vdW-DF-cx predicts that orthorhombic IrSbSe₄ in Pnma has a mass per unit volume of 7.68 g/cm^3 and a ΔE vs. competing phases of 90 meV atom⁻¹.
Experimentally, AgBC4N4 (P-43m) has a density of 1.964 g/cm³ (cubic, X-ray density). DFT (r2SCAN) gives cubic AgBC₄N₄ in P4̄3m a mass per unit volume of 1.95 g/cm^3, a ΔE vs. competing phases of 585 meV atom⁻¹ and a cohesive energy of the solid of 5.56 eV atom⁻¹.
DFT-PBEsol gives Nd2Ti3O8I2 in Pbcn a mass per unit volume of 5.52 g/cm^3.
r²SCAN+U+rVV10 gives Ni2V4O9 in Cc a mass per unit volume of 5.24 g/cm^3 and a ΔE vs. competing phases of 19 meV atom⁻¹.
DFT (r2SCAN) gives pyrochlore Tl₂Pt₂O₇ a mass per unit volume of 11.44 g/cm^3, a ΔE vs. competing phases of -155 meV atom⁻¹ and a cohesive energy of the solid of 4.07 eV atom⁻¹.
DFT (r2SCAN) gives Ba10Cu5O17 in Immm a mass per unit volume of 6.32 g/cm^3, a ΔE vs. competing phases of 27 meV atom⁻¹, a cohesive energy of the solid of 4.86 eV atom⁻¹ and a N(EF) of 0.14 per eV per atom.
r²SCAN+rVV10 predicts that SrCd2As2 in P-3m1 has a mass per unit volume of 6.04 g/cm^3, a ΔE vs. competing phases of -92 meV atom⁻¹ and a cohesive energy of the solid of 2.93 eV atom⁻¹.
DFT (r2SCAN) predicts that HfTa2B4 in Immm has a mass per unit volume of 13.02 g/cm^3, a ΔE vs. competing phases of 17 meV atom⁻¹, a cohesive energy of the solid of 7.67 eV atom⁻¹ and a N(EF) of 0.13 per eV per atom.